[r2SCAN+rVV10] monoclinic SnCeRb2Se4 (P2/m): distance to the next valence band = 1.06 eV
[DFT-r2SCAN] LiZn(SO4)F (Pnma): distance to the next valence band = 0.00 eV
[r2SCAN+rVV10] tetragonal Bi2Mg2Ba (I4/mmm): distance to the next valence band = 0.53 eV
[DFT-r2SCAN] cubic AlYF6 (Fm-3m): distance to the next valence band = 0.00 eV
[r2SCAN+rVV10] rhombohedral LaSrSbTe (R3m): distance to the next valence band = 0.00 eV
[r2SCAN+rVV10] rhombohedral YLi2KCl6 (R3): distance to the next valence band = 0.00 eV
[DFT-r2SCAN] tetragonal PdNd2BaO5 (P4/mbm): distance to the next valence band = 0.00 eV
[DFT-r2SCAN] triclinic BaAl2P4O14 (P-1): distance to the next valence band = 0.00 eV
[r2SCAN+rVV10] monoclinic Sn2ZnBaS6 (C2/c): distance to the next valence band = 0.22 eV
[r2SCAN+rVV10] trigonal ErSrRbBr6 (P-31c): distance to the next valence band = 0.00 eV
[DFT-r2SCAN] orthorhombic CuBiSrS3 (Pnma): distance to the next valence band = 0.00 eV
[DFT-r2SCAN] orthorhombic SnMg2S4 (Pnma): distance to the next valence band = 0.00 eV